FeMo₅Ge₂ [P-4m2] by r²SCAN+rVV10 (remark: doubtful: it includes the strain energy of another functional's geometry) -> mixing enthalpy with respect to Pm-3n Fe₃Ge and Pm-3n Mo₃Ge 112.7 meV atom⁻¹
Fe₅MoGe₂ [P-4m2] by DFT (PBEsol) (remark: doubtful: two programs disagree under PBEsol) -> mixing enthalpy with respect to Pm-3n Fe₃Ge and Pm-3n Mo₃Ge 76.62 meV atom⁻¹